Crystal & Space group & Method & Remark & Result \\
\hline
Na4 O7 P2 & P2$_{1}$2$_{1}$2$_{1}$, orthorhombic & DFT (r2SCAN) & without LO-TO splitting & highest phonon wavenumber at q = 0 (without LO–TO splitting) 1201 cm⁻¹ \\
Pt2InS3 & P-3m1 & DFT (r2SCAN) & - & E$_{f}$ -0.53 eV per atom \\
Al1 Ge2 Se1 & P$\bar{3}$m1, trigonal & r2SCAN+rVV10, averaged at 300 K & - & mean hole effective mass m$_{h}$* 0.44 m_0 \\
Be1 Cl4 Mg1 & Cmcm, orthorhombic & time-dependent LDA & - & energy of the dominant peak in the electron energy-loss spectrum from time-dependent DFT 20.8 eV \\
NaI3Br3 & P-1 & r2SCAN+rVV10 & - & mean atomic volume 35.0 A^3/atom \\
Hg3Te2Br2 & I213 & DFT (r2SCAN) & - & high-frequency dielectric constant 6.81 \\
Fe2 Ge2 Ru1 Tc3 & P$\bar{4}$m2, tetragonal & r2SCAN, from the Fermi surface & - & mean plasma frequency 4.23 eV \\
Al1 Sc1 Se3 & C2/m, monoclinic & rev-vdW-DF2 & - & E$_{f}$ -1.28 eV per atom \\
LiBH$_{4}$ (lithium tetrahydridoborate) & P4$_{2}$/mnm, tetragonal & hybrid DFT (HSE06) & - & calculated minimum direct band gap 7.04 eV \\
SrGaN & P4/nmm & DFT (PBEsol) & - & ratio of the largest to the smallest principal resistivity 3.69; phonon-limited resistivity along the most conductive direction at room temperature 21.84 uOhm cm; electrical resistivity of a square nanowire 8 nm wide at room temperature 37.9 uOhm cm; τ$_{Drude}$(300 K) 14.5 fs; ħω_p (PBEsol) 3.42 eV; Ziman resistivity ρ$_{e}$-ph at T = 77 K 5.33 uOhm cm \\
La2Ni4GeP3 & P4mm & r2SCAN, with a core hole & - & site-averaged nickel 2p3/2 XPS binding energy calculated with a core hole 852.58 eV; span of 2p3/2 XPS binding energies over all nickel sites 0.04 eV \\
Rb2HfAs2 & Ibam & r2SCAN+rVV10 & - & E$_{f}$ -0.82 eV per atom \\